| Crystal | System | Method | Remark | out-of-plane IR intensity per cell [km/mol] |
|---|---|---|---|---|
| low-cristobalite SiO2(101) (single-silanol coverage: 4.9 nm⁻²) | band of the bend of OH bonded to Hf and Si (the higher in wavenumber of 2 such; one mode per cell) at the reacting site before the step Hf-O-H* + SiMe3(NMe2) → Hf-O-SiMe3* + HNMe2 (earlier: HfCl4 binds at O-H and loses Cl as HCl, then H2O replaces the grafted group's Cl with OH, releasing HCl (three times)), computational cell 1.6 nm² in area | r²SCAN+rVV10 | not checked against measurements | 6.9 |